DFT (LDA) run on YSO [Cmce], (110) surface, 10.2 Å film finished: calculated E_gap = 1.63 eV
DFT (r2SCAN) run on Nb₂RuTe₄(110) surface [C2/m, monoclinic], film thickness 7.1 Å finished: average distance from each atom to its closest neighbor = 2.634 angstrom, distance between the top and bottom atomic planes of the slab = 6.228 angstrom, shortest interatomic contact = 2.522 angstrom
DFT (r2SCAN) run on Ga₅Al₂Sb₇ [P1, triclinic], neutral antimony vacancy defect (v_Sb) (site 3 of 4), 28-atom simulation cell, with respect to the elemental phases (remark: doubtful: it includes the strain energy of another functional's geometry) finished: E_f = 3.45 eV
PET-OMAD-S (machine-learned potential) run on MgPtPdGe [F-43m] finished: volume = 15.0 A^3/atom
DFT (r2SCAN) run on Nb₈Sn(110) surface [I4/mmm, tetragonal], film thickness 13.9 Å finished: density of states within about 0.2 eV of the Fermi energy = 1.158 states/eV per atom
r2SCAN+SOC run on BaSrAu₄(100) surface [Immm, orthorhombic], film thickness 9.5 Å (remark: doubtful) finished: density of states within about 0.2 eV of the Fermi energy = 0.304 states/eV per atom
hybrid DFT (HSE06) run on Ag₃NO₃Se [R3c, rhombohedral], bromine-on-oxygen substitution (Br_O), 1 out of 12 (remark: doubtful: it includes the strain energy of another functional's geometry) finished: ΔE_sub = 1.67 eV
DFT-PBEsol run on NbZn₂Ga [P4/mmm, tetragonal], neutral niobium on the gallium site (Nb_Ga), supercell of 32 atoms finished: density of states within about 0.4 eV of the Fermi energy = 0.309 states/eV per atom